DFT-HSE06 run on KCsTeI4 [P-1] finished: theoretical bandgap energy = 2.3 eV
DFT-PBE run on Ru7Sm [Fm-3m] finished: E_f = 0.3 eV/atom
DFT-PBE run on Ir3Ce [Pm-3m] finished: theoretical bandgap energy = 0.0 eV [lab value: Ir3Ce (R-3m): band gap 0 eV (a metal, no gap)]
r²SCAN+U run on CaNiO2 [Fd-3m] finished: E_f = -2.2 eV/atom
PBEsol+DMFT at 600 K with a fixed double counting run on YFe4Pd2 [P42/mnm], double counting: fixed, kelvin: 600 finished: relative DMFT spectral weight of the magnetic ions at the poorer gap edge (taken as 0 for no gap or a gap set by a wide band) = 0.0 %, site-averaged persistent magnetic moment μ_Fe in DMFT = 2.4 μB
r²SCAN+rVV10 run on Au2HgS2 [C2/c] finished: volume = 24 A^3/atom
r²SCAN+U run on CrNaF6 [R-3] (remark: the magnetic order is undecided) finished: highest magnetic moment on any atom = 0.86 μB, magnetization = 0.11 T, E(lowest non-FM order) − E(FM) = 0.0 meV per magnetic atom
DFT-r2SCAN run on Mn6Th4Ge4C3 [C2/m] finished: theoretical density = 8.56 g/cm^3, decomposition energy ΔE_d (compound minus competing phases) = 50 meV/atom, cohesive energy per atom = 5.29 eV/atom, Fermi-level density of states = 0.22 per eV per atom